Calculated properties

Formula & Space group & System & experiment & Theory & Remark & Result \\
\hline
L12 LaPd3 & Pm-3m & - & - & GGA-PBE & doubtful & average DOS within approximately ±0.2 eV of the Fermi level 0.250 states/eV per atom; mean Fermi speed 7.238 10⁵ m/s \\
Pd-Ni compound Pd$_{5}$Ni$_{3}$ & Cmm2 & - & - & PET-OMat-S (machine-learned potential) & - & frequency of the lowest Γ-point optical mode (negative values denote imaginary frequencies) 86.70 cm-1 \\
Ga2Al2Se3S & P3m1 & at 6 GPa & - & PBE+D3(BJ) & - & frequency of the lowest Γ-point optical mode (negative values denote imaginary frequencies) 24.45 cm-1 \\
In$_{2}$PSb & Cm & ε$_{biax}$ = -1.5% in the (001) plane & - & GGA-PBE & - & average DOS within approximately ±0.2 eV of the Fermi level 0.399 states/eV per atom \\
ZnGeN$_{2}$ & P$\bar{6}$m2 & at 4 gigapascals & - & PBE+D3(BJ) & - & lattice constant a 3.228 Å; cell length c 5.444 Å; mass per unit volume 5.611 g/cm^3; ⟨d$_{NN}$⟩ 1.864 Å; shortest bond length from Zn to its first coordination sphere 1.864 Å; largest Zn–ligand distance in the first coordination shell 1.864 Å \\
NiAs-type MnSe & - & - & - & r²SCAN & without LO-TO splitting & ω$_{max}$(Γ) 217 cm-1 \\
GeSi$_{2}$N$_{4}$ & R3m & at 8 gigapascals & - & r²SCAN & - & electron effective mass m* 0.36 m₀ \\
VNbO4 & Cmmm & spins alternating (110) planes & - & GGA-PBEsol & - & calculated band gap E$_{g}$ 0.0 eV \\
SnSi$_{3}$C$_{4}$ & Amm2 & - & - & GGA-PBEsol & - & V/N 12 Å³/atom \\
Re-Zn compound ReZn & Pm$\bar{3}$m & fixed MnZn cell & - & r²SCAN & - & calculated band gap E$_{g}$ 0.0 eV \\
cadmium zinc selenide Cd$_{4}$ZnSe$_{5}$ & I$\bar{4}$m2 & - & - & rSCAN & - & enthalpy of formation -0.8 eV atom⁻¹ \\
strontium nickel arsenide SrNi$_{2}$As$_{2}$ & I4/mmm & under biaxial strain of +2.4% in the (001) plane, other dimensions fixed & - & GGA-PBE & - & ⟨d$_{NN}$⟩ 2.600 Å; shortest bond length from Ni to its first coordination sphere 2.404 Å; largest Ni–ligand distance in the first coordination shell 2.404 Å \\
In$_{2}$SeS & R3m & - & - & PBE+D3(BJ) & - & mass per unit volume 5.101 g/cm^3; ⟨d$_{NN}$⟩ 2.598 Å; lattice constant a 3.959 Å; cell length c 49.02 Å; mean bond length between the In site and its 4 nearest neighbours 2.647 Å \\
CoF2 & P42/mnm & - & - & PET-OMat-S (machine-learned potential) & not the ground state & frequency of the lowest Γ-point optical mode (negative values denote imaginary frequencies) 59.31 cm-1 \\
Li3BiO4 & Pmn21 & - & - & GGA-PBEsol & - & V/N 12 Å³/atom \\
BeCo3O4 & P3m1 & on the lattice of BeMg3O4 & - & LDA & - & average DOS within approximately ±0.2 eV of the Fermi level 1.124 states/eV per atom; spin polarisation near the Fermi level -64.74 %; max. atomic spin moment m$_{s}$ 2.455 μ_B \\
gallium indium oxide GaInO$_{3}$ & R3c & - & GaInO3 (β-Ga2O3 type, C2/m): band gap 3.3 eV (approximate) & HSE06 & - & calculated minimum vertical band gap 3.459 eV \\
RuTiCN & P6$_{3}$mc & at 6 gigapascals & - & WC & - & average DOS within approximately ±0.2 eV of the Fermi level 0.446 states/eV per atom \\
InGa6As2Sb5 & R3m & - & - & GGA-PBEsol & - & lattice constant a 4.276 Å; cell length c 73.52 Å; mass per unit volume 5.528 g/cm^3; ⟨d$_{NN}$⟩ 2.585 Å \\
zinc oxide ZnO & - & - & formation enthalpy -348.28 kJ/mol (298.15 K) & vdW-DF-C09 & - & enthalpy of formation -1.7 eV atom⁻¹ \\
barium strontium zirconium oxide BaSrZr$_{2}$O$_{6}$ & P4/mmm & - & - & GGA-PBE & - & V/N 15 Å³/atom \\
W3MoO12 & P4/mmm & -0.5% biaxial strain in the (001) plane & - & GGA-PBEsol & - & lattice constant a 7.568 Å; cell length c 3.806 Å; mass per unit volume 6.396 g/cm^3; ⟨d$_{NN}$⟩ 1.893 Å; shortest bond length from W to its first coordination sphere 1.892 Å; largest W–ligand distance in the first coordination shell 1.903 Å \\
platinum palladium cobalt silicide PtPd$_{4}$CoSi$_{3}$ & Pm & +4.5% shear, axes [001] and [010] & - & MACE-MPA-0 (machine-learned potential) & - & energy difference ΔE with respect to the unstrained lattice 6.340 meV per atom; shear stress τ 3.053 GPa \\
Pd-Pt-Mn compound PdPtMn$_{2}$ & F$\bar{4}$3m & - & - & GGA-PBEsol & not the ground state & total magnetic moment per atom 1.9 μ_B/atom \\